Calculated properties

Q: What does DFT-LDA give for Al$_{4}$IrNiCo$_{2}$ in Pmm2?
A: The total magnetic moment per atom is 0.00 μ_B/atom.

Q: What does optPBE-vdW give for ordered TiW$_{0.5}$Mo$_{0.5}$Co$_{4}$ in P3m1 (+1.8% shear strain between [0001] and [1-100])?
A: The total magnetic moment per atom is 0.49 μ_B/atom.